Computed values

We ran DFT (r2SCAN) on monoclinic V2CoPt2 (C2/m, #12) and found that its magnitude of the Co quadrupole coupling constant is 60.0 MHz and its highest Co NQR frequency is 12.1 MHz.

We ran DFT (r2SCAN) on orthorhombic ZrTiB4 (Immm, #71) and found that its magnitude of the Ti quadrupole coupling constant is 15.7 MHz, its highest Ti NQR frequency is 3.36 MHz, its principal EFG component Vzz at the B site is 0.32 ×10²¹ V/m², its quadrupole asymmetry parameter for boron is 0.35, its magnitude of the B quadrupole coupling constant is 0.312 MHz and its highest B NQR frequency is 0.159 MHz.

We ran DFT (r2SCAN) on orthorhombic Sc2ZrNi3 (Cmmm, #65) and found that its magnitude of the Zr quadrupole coupling constant is 4.67 MHz and its highest Zr NQR frequency is 1.37 MHz.

When tetragonal Cs2VOF5 (I4mm, #107) is calculated with DFT (r2SCAN), the magnitude of the V quadrupole coupling constant is 11.7 MHz, the highest V NQR frequency is 2.50 MHz, the principal EFG component Vzz at the O site is -3.63 ×10²¹ V/m², the quadrupole asymmetry parameter for oxygen is 0.00, the magnitude of the O quadrupole coupling constant is 2.25 MHz and the highest O NQR frequency is 0.674 MHz.

We ran DFT (r2SCAN) on CaCuF6 (R-3m) and found that its magnitude of the Cu quadrupole coupling constant is 1.31 MHz, its highest Cu NQR frequency is 0.656 MHz, its principal EFG component Vzz at the F site is 21.5 ×10²¹ V/m² and its quadrupole asymmetry parameter for fluorine is 0.30.

When monoclinic Ba3CrTa2O9 (C2/m, #12) is calculated with r2SCAN+U, the magnitude of the Ta quadrupole coupling constant is 287 MHz and the highest Ta NQR frequency is 61.5 MHz.

When orthorhombic Zr3MnN (Cmcm, #63) is calculated with DFT (r2SCAN), the magnitude of the N quadrupole coupling constant is 0.190 MHz and the highest N NQR frequency is 0.171 MHz.

When hexagonal CaLaPd4Sn2 (P-6m2, #187) is calculated with DFT (r2SCAN), the magnitude of the La quadrupole coupling constant is 45.7 MHz, the highest La NQR frequency is 9.80 MHz, the principal EFG component Vzz at the Sn site is 16.3 ×10²¹ V/m² and the quadrupole asymmetry parameter for tin is 0.00.